Strontium-site lead (PbSr) in monoclinic strontium tungstate [C2/c] (1 out of 4) was studied in DFT (PBEsol) (remark: doubtful: it relaxed to a cell whose proportions differ from the given one's by over 8%), where its substitution energy E_sub equals 4.61 eV.